Cu (Fm-3m), Rh-F pair (Rh on Cu's site and F on Cu's site), 108-site supercell, 4.33 Å apart, on lattice sites 4.37 Å apart, sharing 1 host neighbour / r²SCAN / minimum F-Cu distance: 2.22 Å / F off-site displacement: 0.41 Å